{"formula": "bixbyite In2O3", "sg": "Ia-3, #206", "case": "vacancy–molybdenum complex (V(In)–Mo(In)), charge state +1, total spin 1/2, In sites with CN = 6 (avg. In–O 2.18 Å) and CN = 6 (avg. 2.19 Å), point group ≈ C1", "xc": "DD-PBE0 on HSE06 geometries", "remark": "this charge is never the stable one", "summed spin population Σρ(In) [electrons]": -0.02, "summed spin population Σρ(Mo) [electrons]": 0.00, "summed spin population Σρ(O) [electrons]": 1.02}